DFT results

HSE06 predicts that CaPm31N31S (space group P-1) (remark: 4f levels left out) has a calculated energy band gap of 0.7 eV.